[r²SCAN ΔSCF on r²SCAN+rVV10 geometries] 0.5 ML O(3-fold hollow)/Mo(110)-(2×1), C atom (bonded to 2 O and C) of intact adsorbed CF3COOH, 0.89 nm⁻² coverage (remark: its lab check passed, but had no case like this; at best metastable, as a reacted form is lower): C 1s core-level binding energy relative to EF (calibrated against one experimental peak) = 287.58 eV
[PBEsol ΔSCF on r²SCAN+rVV10 geometries] bare C54-TiSi2(001), C atom (bonded to H, C and S, and to Si of the surface; one of 2 alike) of intact adsorbed thiophene, coverage 0.64 per nm² (remark: not checked against measurements; the thin slab distorts; the surface is metastable, as it has a lower form): core-level C 1s binding-energy shift (relative to C bonded to H, C and S in gaseous thiophene, after adding the adsorbate-free surface's work function) = -2.20 eV
[ωB97M-V/SMD//B3LYP-D4] the aqueous cleavage of the Si-H bond of Si(SiH3)3-H (a cluster model of silicon) by HF, 3 further explicit waters, etchant at 1 mol/L, direct path with no adduct (remark: this method missed its lab check): Gibbs free energy of activation ΔG‡ at 25 °C for the greatest climb from the reactants or any previously reached minimum = 106.3 kJ/mol, base-10 logarithm of the per-bond Eyring rate in s⁻¹ at 25 °C and an etchant concentration of 1 mol L⁻¹ = -5.8, log_10 of the per-bond second-order Eyring rate constant (M⁻¹ s⁻¹) at 25 °C in the dilute limit = -5.8
[ωB97M-V//ωB97X-D3(BJ)] the gas-phase dissociation Mo(C2H4)(CO)⁻ → Mo(C2H4)⁻ + CO (remark: not checked against measurements; a ground state's spin is unsure; spin-contaminated): 0 K dissociation energy = 1.24 eV
[DD-RSH-CAM] InP (indium(III) phosphide), H at the P position: nearest-neighbour distance dNN of H (neighbour: In), charge +2 = 2.07 angstrom, displacement of H from the lattice site in charge state +2 = 0.86 angstrom, nearest-neighbour distance dNN of H (neighbour: In), charge 0 = 1.94 angstrom, displacement of H from the lattice site in charge state 0 = 1.36 angstrom
[DFT-PBEsol] TiO2 (anatase, 12 f.u.) with Ti partially replaced by 4 Mg and 8 Ta, most stable ordering identified (P-1), optimized at zero stress (remark: not checked against measurements): lowest non-acoustic phonon frequency at the gamma point (36-atom cell, LO-TO splitting omitted) = 62 cm^-1, frequency of the hardest optical Γ mode in the 36-atom cell with no LO-TO correction = 911 cm^-1
[HSE06 on r²SCAN geometries] amorphous InGaZnO4, O atom (bonded to 1 In, 1 Ga and 2 Zn; 3.28 Å from the defect) at an O vacancy holding two H (charge 0; as two H on metals; the missing O was bonded to 1 In, 1 Ga and 1 Zn; nearest metals Ga at 1.9 Å, Zn at 2.3 Å, In at 2.5 Å, Ga at 2.8 Å and Ga at 3.1 Å) (remark: such values missed their lab check; a learned potential made the glass; includes a lasting rearrangement of the glass): ¹⁷O QCC (C_Q) = 1.20 MHz
[PBEsol on rescaled r²SCAN geometries] Rh (metallic rhodium) in Fm-3m, No. 225, freestanding 0.66 nm (111) film, slab of 3 atomic layers, ordered N adlayer (8 atoms/nm²) on the top surface (remark: not checked against measurements): E_ads per N atom (vs. ½ N2, negative = exothermic, ZPE excluded) = -0.15 eV
[scalar-relativistic ωB97M-V] single gas-phase pair of neutral Na and Au atoms, most stable electronic state found, E = 0 for the dissociated atoms (remark: not checked against measurements): pair potential V(r) at r = 0.6 Å = 723.5 eV, pair potential V(r) at r = 0.7 Å = 426.3 eV, pair potential V(r) at r = 0.8 Å = 261.6 eV, pair potential V(r) at r = 0.9 Å = 165.1 eV, pair potential V(r) at r = 1 Å = 106.2 eV, pair potential V(r) at r = 1.1 Å = 68.92 eV
[DD-r²SCAN] HfZrO4 (HZO) in Pc, No. 7, vacant Zr site adjacent to a vacant O site, alloy with ordered site occupancies, energetically preferred defect structure taken separately for each charge (remark: the supercell may bias an open shell's anisotropy; not checked against measurements): algebraically smallest eigenvalue of Pij, the elastic dipole tensor, in the -3 charge state with EF at the valence-band edge (positive if the crystal expands) = 0.5 eV, middle principal elastic dipole moment at charge -3, Fermi level at VBM (sign convention: positive expands the crystal) = 12.4 eV, largest eigenvalue of the defect force-dipole tensor at charge -3, with the Fermi level at the valence band edge (positive when the defect expands the lattice) = 15.3 eV
[r²SCAN+rVV10] initially bare GaAs(110) surface at HF coverage of 6.7 nm⁻², simulation cell with a 1.35 nm² cross-section parallel to the surface (remark: this method missed its lab check on level shifts): Ev of the slab's upper half relative to E_vac = -6.71 eV, conduction band minimum of the slab's upper half relative to vacuum = -5.14 eV
[r²SCAN+rVV10] bare Ru(0001), reaction [C2H3O2]* + Ru(PhEt)(Et-chd) → [C2H3O2]Ru(PhEt)* + Et-chd (Ru(PhEt)(Et-chd) = (1-ethyl-1,4-cyclohexadiene)(ethylbenzene)ruthenium) at a full inhibitor layer of acetic acid (bound by AcOH → C2H3O2* + ½ H2; 7.6 per nm²), 1.57 nm² cell (remark: not checked against measurements; a higher saddle may lie on the way; from a constrained structure, not a true saddle): transition-state level, with the zero of energy at the separated reactants = 2.91 eV, ΔE‡ (from the adsorbed state) = 3.45 eV
[ωB97M-V/SMD//B3LYP-D4] 3rd TS of Si-O scission in SiO2 wet etching (etchant HF, water solvent, cluster model SiF3-OSi(OSiH3)3), 3 further explicit waters, etchant at 1 mol/L, associative path; at this point: H transfer: Wiberg index of the scissile Si–O bond to the leaving group = 0.45, IAO atomic charge at the Si centre = 1.99 e, charge of the departing O atom in the intrinsic atomic orbital basis = -0.91 e
[ωB97M-V/SMD//B3LYP-D4] Si-Si bond cleavage in Si(SiH3)2(OH)-SiH3 (a cluster model of silicon) by HF2⁻ in aqueous solution, 4 additional explicit water molecules, 1 M etchant, associative mechanism (remark: this method missed its lab check): electronic energy of the pre-reaction complex with respect to the separated reactants = -40.7 kJ/mol, E_elec rel. to isolated reactants (TS1, Si-F formation, 2 × H transfer) = -3.7 kJ/mol, ΔE_elec of the first intermediate (adduct) vs. separated reactants = -16.7 kJ/mol, electronic energy of the second intermediate (bond cleaved, new group on the central atom) relative to the separated reactants = 12.2 kJ/mol, electronic energy of TS3 (2 H transfers) relative to the separated reactants = 22.9 kJ/mol, ΔE_elec of the product complex vs. separated reactants = -149.3 kJ/mol
[LAK on r²SCAN geometries] amorphous indium gallium oxide with an atomic In:Ga ratio of 3:1, O atom (bonded to 1 In and 2 Ga at 1.81 to 2.24 Å), undefected host, quenched structure no. 2 (remark: such values missed their lab check; a learned potential made the glass): ¹⁷O QCC (C_Q) = 5.35 MHz
[r²SCAN+rVV10] hydroxylated (111)-oriented slab of bixbyite In2O3 with 3.4 bridged OH groups per nm², C atom (in C6H6N; bonded to H and 2 C; one of 5 alike) of the adsorbed product of the step OH* + aniline → NHPh* + H2O, 0.56 nm⁻² coverage (remark: the product may have lower forms): C-H bond distance = 1.08 angstrom, min. C-C bond distance = 1.39 angstrom, upper end of the C–C bond-length range = 1.43 angstrom, z coordinate relative to the highest non-hydrogen atom of the slab without adsorbate = 0.8 angstrom